Calculated properties

Q: What does DFT (PBEsol) give for CaNiSi3 [#107]?
A: The intrinsic resistivity at 300 K is 17.0 μΩ cm.